Computed values

When the reaction HfCl4 → HfCl3* + Cl* at a full inhibitor layer of 1-hexene (bound by BuCHCH2 → C6H11* + ½ H2; 3.4 per nm²), less one molecule per cell, on bare W(110) (1.48 nm² cell) is calculated with r2SCAN+rVV10 (remark: the inhibitors move aside, over an unknown barrier), the d<sub>TS</sub>(Hf–Cl), reacting atoms is 2.71 Å, the d<sub>TS</sub>(Hf–W), reacting atoms is 3.09 Å and the d<sub>TS</sub>(Cl–W), reacting atoms is 2.50 Å.

We ran transition-state theory on ωB97M-V//r2SCAN+rVV10 on the reaction O-H* + O-Hf(OMe)3* → (O)2Hf(OMe)2* + MeOH (later ligand exchange; following O-H* + Hf(OMe)4 → O-Hf(OMe)3* + MeOH; the grafted Hf is bonded to one O and two OH of the surface) on amorphous SiO<sub>2</sub> with an areal OH density of 4.1 groups/nm² (1.45 nm² surface cell) (remark: r2SCAN+rVV10 missed its lab check on barriers; one patch of a glass that a learned potential made; the products lie above the transition state) and found that its log10 of k in 1/s for the activated step at a temperature of 100 °C is 10.6, its log10 of k in 1/s for the activated step at a temperature of 200 °C is 11.0, its log10 of k in 1/s for the activated step at a temperature of 300 °C is 11.3 and its log10 of k in 1/s for the activated step at a temperature of 400 °C is 11.5.